## PtAg5 (P-6m2, #187)
PBEsol results
product of resistivity and electron mean free path, averaged over directions: 9.142 10⁻¹⁶ Ω m²
(ρλ)_ab: 7.597 10⁻¹⁶ Ω m²
(ρλ)_c: 15.41 10⁻¹⁶ Ω m²
energy relative to the P-62m phase: -17.50 meV per atom
ν_VRH: 0.361
longitudinal wave velocity of the polycrystalline aggregate: 3.989 km s⁻¹

## Sc2N (I4_1/amd, #141)
r2SCAN results
phonon-limited in-plane resistivity ρ_ab at room temperature: 111.1 μΩ cm
c-axis resistivity due to electron-phonon scattering at room temperature: 77.24 μΩ cm
EPC constant λ: 0.562
electronic mean free path ℓ at room temperature: 2.449 nm

## SrPbHg2O2S2 (P3m1)
r2SCAN+rVV10 results
electron effective mass m*: 0.29 mₑ

## ZnPb3S2Se2 (Pmm2, #25)
HSE06 results
E_form: -0.53 eV per atom